Simulation summary

ordered Ge0.5Si0.5O2 [C2221, #20], Al_Ge center, 1 in every 4 substituted by GGA-PBE => net μ_spin per cell 1 Bohr magnetons, maximum local spin moment 0.191 Bohr magnetons
kochkarite (PbBi4Te7), Bi_Te^0 center (site 3 of 4), supercell of 36 atoms by PBE+D3(BJ) (remark: doubtful) => net μ_spin per cell 0.011 Bohr magnetons, maximum local spin moment 0.001 Bohr magnetons